Calculated properties

DFT-r2SCAN run on Sn₂Cu₂Ca (C2/m, monoclinic), (310) surface plane finished: work function = 3.86 eV
DFT-r2SCAN run on AlHfFe₂ (Fm3̄m, cubic), (210) surface plane finished: work function = 3.99 eV
DFT-r2SCAN run on TaPt3 (P63/mmc), (0001) surface finished: work function = 5.16 eV
r²SCAN+rVV10 run on HfAu3 (Pmmn), (100) surface finished: work function = 4.88 eV